First-principles data

crystal, case, theory, remark, principal component of A(¹⁴N) with the smallest absolute value [MHz], intermediate-magnitude principal value of the ¹⁴N hyperfine tensor [MHz], largest-magnitude principal value of the ¹⁴N hyperfine tensor [MHz], core-polarization correction to the ¹⁴N Fermi-contact hyperfine coupling [MHz]
wurtzite AlN, "Ga-for-Al substitution next to a H interstitial defect (Ga_Al–H_i), charge 0, spin 1/2, about Cs symmetry, nucleus: N with 4 Al at 1.88 to 1.90 Å, 2.32 Å from the atom with the most spin", HSE06, this charge is never the stable one, 5.48, 5.55, 14.9, -2.80